Computed values

Q: What does LDA give for Ca4 Hg1 Mn1 O6 [C2/m, monoclinic] (remark: doubtful: the cell and its end members may not have kept one structure)?
A: The excess enthalpy over a mechanical mixture of Immm Ca$_2$HgO$_3$ and Immm Ca$_2$MnO$_3$ is -15.10 meV per atom.